Calculated properties

a-HfO<sub>2</sub> with OH coverage of 6.7 nm⁻², Cl atom (bonded to Si, and to Hf of the surface; one of 2 alike) of intact adsorbed SiMeCl3, coverage 0.84 per nm² by r2SCAN+rVV10 (remark: one small patch, and a learned potential made the glass; at best metastable, as a reacted form is lower; a bond of the surface opens) → Cl–Si bond length 2.34 Å, chlorine–hafnium bond distance to the surface 2.76 Å, z coordinate relative to the highest non-hydrogen atom of the slab without adsorbate 1.2 Å